[DFT (LDA)] trigonal Ga3P2Sb (No. 156), (11-20) surface, t_film = 7.9 Å: ionization potential = 5.12 eV
[HSE06@PBE] orthorhombic AlGa2PAs2 (No. 44): calculated band gap = 2.05 eV
[PBE+D3(BJ)] tetragonal Al2AgCuSe4 (No. 82): volume = 23.3 Å³ per atom
[PBE0] trigonal AlGa2As3 (No. 156), neutral As vacancy defect (VAs) (next to 4 Ga), 24-atom supercell (remark: doubtful): net spin moment of the cell = 0.500 μB, largest spin moment on one atom = 0.054 μB